* amorphous SiO2 with 4.1 OH per nm², reaction [C4H9O3P]H* + Hf(MeCp)2Me(OMe) → [C4H9O3P]Hf(MeCp)2(OMe)* + CH4 (Hf(MeCp)2Me(OMe) = methoxo(methyl)bis(methylcyclopentadienyl)hafnium) at a full inhibitor layer of butylphosphonic acid (bound by BuPO3H2 + OH* → PC4H10O3* + H2O; 3.4 per nm²), 1.45 nm² cell: optB88-vdW//r2SCAN+rVV10 (remark: not checked against measurements; one patch of a glass that a learned potential made; the slab has a lower form; the top may be a constrained point on the way into the layer) transition-state energy (relative to the separated reactants) 0.17 eV